At the HSE06 level, an O vacancy with added N near the interface of nitrided SiO2 on the polar faces of 4H-SiC (0.9 Å into the amorphous SiO2 from interface 1, the Si face, (0001), of 4H-SiC against nitrided SiO2) (remark: one site in one model; shallow levels aren't counted; its rebonding leaves an atom further out short of a bond) shows a stable charge state at the VBM of 4H-SiC of 1 e and a stable charge state at the CBM of 4H-SiC of -1 e.